Task: estimate the scalar-relativistic ωB97M-V result for an isolated neutral S–Zn atom pair (lowest state found, referenced to the free atoms) (remark: not checked against measurements).
Answer: interatomic potential energy U(r) at r = 0.2 Å 9092.2 eV, interatomic potential energy U(r) at r = 0.25 Å 5678.0 eV, interatomic potential energy U(r) at r = 0.3 Å 3682.4 eV, interatomic potential energy U(r) at r = 0.35 Å 2470.7 eV, interatomic potential energy U(r) at r = 0.4 Å 1724.8 eV and interatomic potential energy U(r) at r = 0.45 Å 1250.8 eV

Task: estimate the scalar-relativistic LDA result for an isolated neutral Be–Ga atom pair (lowest state found, referenced to the free atoms) (remark: not checked against measurements).
Answer: interatomic potential energy U(r) at r = 1.4 Å 4.831 eV, interatomic potential energy U(r) at r = 1.5 Å 2.912 eV, interatomic potential energy U(r) at r = 1.6 Å 1.610 eV, interatomic potential energy U(r) at r = 1.8 Å 0.088 eV, interatomic potential energy U(r) at r = 2 Å -0.804 eV and interatomic potential energy U(r) at r = 2.2 Å -1.128 eV

Q: What does scalar-relativistic CCSD(T) give for an isolated neutral Ar–Ca atom pair (lowest state found, referenced to the free atoms) (remark: not checked against measurements)?
A: The interatomic potential energy U(r) at r = 0.5 Å is 836.8 eV, the interatomic potential energy U(r) at r = 0.6 Å is 513.0 eV, the interatomic potential energy U(r) at r = 0.7 Å is 335.0 eV, the interatomic potential energy U(r) at r = 0.8 Å is 216.5 eV, the interatomic potential energy U(r) at r = 0.9 Å is 140.2 eV and the interatomic potential energy U(r) at r = 1 Å is 94.61 eV.

Q: What does scalar-relativistic MP2 give for an isolated neutral Be–Rb atom pair (lowest state found, referenced to the free atoms) (remark: not checked against measurements)?
A: The interatomic potential energy U(r) at r = 1.4 Å is 11.10 eV, the interatomic potential energy U(r) at r = 1.5 Å is 8.369 eV, the interatomic potential energy U(r) at r = 1.6 Å is 6.548 eV, the interatomic potential energy U(r) at r = 1.8 Å is 4.308 eV, the interatomic potential energy U(r) at r = 2 Å is 2.863 eV and the interatomic potential energy U(r) at r = 2.2 Å is 1.876 eV.

Q: What does scalar-relativistic Hartree-Fock give for an isolated neutral Be–Ge atom pair (lowest state found, referenced to the free atoms) (remark: not checked against measurements)?
A: The interatomic potential energy U(r) at r = 0.35 Å is 738.6 eV, the interatomic potential energy U(r) at r = 0.4 Å is 540.3 eV, the interatomic potential energy U(r) at r = 0.45 Å is 402.7 eV, the interatomic potential energy U(r) at r = 0.5 Å is 301.2 eV, the interatomic potential energy U(r) at r = 0.6 Å is 170.9 eV and the interatomic potential energy U(r) at r = 0.7 Å is 101.7 eV.

Task: estimate the scalar-relativistic MP2 result for an isolated pair of neutral S and Ni atoms (lowest electronic state found, relative to the separate atoms) (remark: not checked against measurements; less sure, as one determinant describes the pair poorly).
Answer: interatomic potential energy U(r) at r = 0.6 Å 493.1 eV and interatomic potential energy U(r) at r = 1.8 Å -2.860 eV

Task: estimate the scalar-relativistic MP2 result for an isolated neutral Ge–Pd atom pair (lowest state found, referenced to the free atoms) (remark: not checked against measurements).
Answer: interatomic potential energy U(r) at r = 1.4 Å 20.73 eV, interatomic potential energy U(r) at r = 1.5 Å 11.03 eV, interatomic potential energy U(r) at r = 1.6 Å 4.937 eV, interatomic potential energy U(r) at r = 1.8 Å -1.108 eV and interatomic potential energy U(r) at r = 2 Å -3.015 eV

Q: What does scalar-relativistic LDA give for an isolated neutral He–Kr atom pair (lowest state found, referenced to the free atoms) (remark: the same calculation in r2SCAN missed its lab check on noble gases' repulsion below 80 eV)?
A: The interatomic potential energy U(r) at r = 0.7 Å is 71.88 eV, the interatomic potential energy U(r) at r = 0.8 Å is 47.72 eV, the interatomic potential energy U(r) at r = 0.9 Å is 33.71 eV, the interatomic potential energy U(r) at r = 1 Å is 24.56 eV, the interatomic potential energy U(r) at r = 1.1 Å is 17.88 eV and the interatomic potential energy U(r) at r = 1.2 Å is 13.05 eV.